Computed values

- sapphire (Al₂O₃), iron interstitial, charge +3, spin 1/2, about Ci symmetry, nucleus: Fe with 6 O at 1.88 to 1.89 Å and 2 Al at 2.27 Å, part of the defect and with the most spin: DD-PBE0 on HSE06 geometries (remark: transition-metal guests' couplings missed their lab check; the orbital term is left out, and may be large) isotropic ⁵⁷Fe hyperfine coupling a -14.6 MHz, axial ⁵⁷Fe hyperfine coupling b (A∥ = a + 2b) 15.7 MHz
- zinc-blende SiGe in F-43m, interstitial Fe, an ordered alloy, charge 0, spin 1, about Td symmetry, nucleus: Fe with 4 Si at 2.41 to 2.42 Å and 6 Ge at 2.80 to 2.81 Å, part of the defect and with the most spin: PBEsol on HSE06 geometries (remark: transition-metal guests' couplings missed their lab check; the orbital term is left out, and may be large) isotropic ⁵⁷Fe hyperfine coupling a -14.9 MHz, axial ⁵⁷Fe hyperfine coupling b (A∥ = a + 2b) 0.00 MHz
- GaN, iron substituting for gallium next to a nitrogen vacancy, charge +3, spin 5/2, about C3v symmetry, nucleus: Fe with 4 N at 1.90 to 2.33 Å and 3 Ga at 2.71 Å, part of the defect and with the most spin: HSE06 hybrid DFT (remark: transition-metal guests' couplings missed their lab check; the orbital term is left out, and may be large) isotropic ⁵⁷Fe hyperfine coupling a -4.54 MHz, axial ⁵⁷Fe hyperfine coupling b (A∥ = a + 2b) -0.32 MHz
- rutile (TiO₂), iron substituting for titanium, charge 0, spin 2, about D2h symmetry, nucleus: Fe with 6 O at 1.87 to 2.06 Å, part of the defect and with the most spin: HSE06 hybrid DFT (remark: transition-metal guests' couplings missed their lab check; the orbital term is left out, and may be large) isotropic ⁵⁷Fe hyperfine coupling a -14.7 MHz, axial ⁵⁷Fe hyperfine coupling b (A∥ = a + 2b) 3.39 MHz
- Si, iron on a lattice site, charge -1, spin 5/2, about Td symmetry, nucleus: Fe with 4 Si at 2.39 Å, part of the defect and with the most spin: PBEsol on HSE06 geometries (remark: transition-metal guests' couplings missed their lab check; not a gapped ground state in this method; the orbital term is left out, and may be large) isotropic ⁵⁷Fe hyperfine coupling a -3.06 MHz, axial ⁵⁷Fe hyperfine coupling b (A∥ = a + 2b) 0.00 MHz
- monoclinic HfO₂ in P2₁/c, iron substituting for hafnium, charge 0, spin 2, about C1 symmetry, nucleus: Fe with 6 O at 1.82 to 2.26 Å, part of the defect and with the most spin: r2SCAN on HSE06 geometries (remark: transition-metal guests' couplings missed their lab check; the ground state is unsure; the orbital term is left out, and may be large) isotropic ⁵⁷Fe hyperfine coupling a -13.5 MHz, axial ⁵⁷Fe hyperfine coupling b (A∥ = a + 2b) 3.05 MHz
- ZnO, iron substituting for zinc, charge +1, spin 5/2, about C3v symmetry, nucleus: Fe with 4 O at 1.89 to 1.90 Å, part of the defect and with the most spin: DD-PBE0 on HSE06 geometries (remark: transition-metal guests' couplings missed their lab check; the orbital term is left out, and may be large) isotropic ⁵⁷Fe hyperfine coupling a -18.8 MHz, axial ⁵⁷Fe hyperfine coupling b (A∥ = a + 2b) 0.02 MHz
- 4H-SiC in P63mc, interstitial Fe, 4H polytype, charge -1, spin 1/2, about C1 symmetry, nucleus: Fe with 4 C at 1.98 to 2.02 Å and 6 Si at 2.19 to 2.27 Å, part of the defect and with the most spin: r2SCAN on HSE06 geometries (remark: transition-metal guests' couplings missed their lab check; the orbital term is left out, and may be large) isotropic ⁵⁷Fe hyperfine coupling a -10.6 MHz, axial ⁵⁷Fe hyperfine coupling b (A∥ = a + 2b) 12.7 MHz
- rutile SnO2 in P42/mnm, Fe on Sn's site, charge +1, spin 3/2, about D2h symmetry, nucleus: Fe with 6 O at 1.90 to 1.93 Å, part of the defect and with the most spin: PBEsol on HSE06 geometries (remark: transition-metal guests' couplings missed their lab check; the ground state is unsure; the orbital term is left out, and may be large) isotropic ⁵⁷Fe hyperfine coupling a -13.6 MHz, axial ⁵⁷Fe hyperfine coupling b (A∥ = a + 2b) 0.74 MHz
- low quartz (SiO₂), iron interstitial, charge +2, spin 2, about C1 symmetry, nucleus: Fe with 5 O at 2.00 to 2.31 Å, part of the defect and with the most spin: PBEsol on HSE06 geometries (remark: transition-metal guests' couplings missed their lab check; the orbital term is left out, and may be large) isotropic ⁵⁷Fe hyperfine coupling a -12.1 MHz, axial ⁵⁷Fe hyperfine coupling b (A∥ = a + 2b) 4.97 MHz
- orthorhombic Si₂N₂O in Cmc2₁, iron substituting for silicon, charge +1, spin 3/2, about C1 symmetry, nucleus: Fe with 1 O at 1.74 Å and 3 N at 1.79 to 1.80 Å, part of the defect and with the most spin: PBEsol on HSE06 geometries (remark: transition-metal guests' couplings missed their lab check; the ground state is unsure; the orbital term is left out, and may be large) isotropic ⁵⁷Fe hyperfine coupling a -11.3 MHz, axial ⁵⁷Fe hyperfine coupling b (A∥ = a + 2b) -3.01 MHz
- beta-Si3N4 in P63/m, interstitial Fe, charge -2, spin 1, about Cs symmetry, nucleus: Fe with 4 Si at 2.29 to 2.42 Å and 3 N at 2.37 to 2.45 Å, part of the defect and with the most spin: HSE06 hybrid DFT (remark: transition-metal guests' couplings missed their lab check; the orbital term is left out, and may be large) isotropic ⁵⁷Fe hyperfine coupling a 23.7 MHz, axial ⁵⁷Fe hyperfine coupling b (A∥ = a + 2b) 2.05 MHz
- InGaZnO4 in P2/m, Fe on Ga's site, Ga and Zn ordered in rows, charge +1, spin 2, about Cs symmetry, nucleus: Fe with 5 O at 1.81 to 1.98 Å, part of the defect and with the most spin: DD-PBE0 on HSE06 geometries (remark: transition-metal guests' couplings missed their lab check; the orbital term is left out, and may be large) isotropic ⁵⁷Fe hyperfine coupling a -17.1 MHz, axial ⁵⁷Fe hyperfine coupling b (A∥ = a + 2b) -3.60 MHz
- beta-Ga₂O₃ in C2/m, iron substituting for gallium, charge 0, spin 5/2, on the Ga site with 6 O at a mean 2.00 Å, about Cs symmetry, nucleus: Fe with 6 O at 1.96 to 2.12 Å, part of the defect and with the most spin: PBEsol on HSE06 geometries (remark: transition-metal guests' couplings missed their lab check; the orbital term is left out, and may be large) isotropic ⁵⁷Fe hyperfine coupling a -16.4 MHz, axial ⁵⁷Fe hyperfine coupling b (A∥ = a + 2b) 0.15 MHz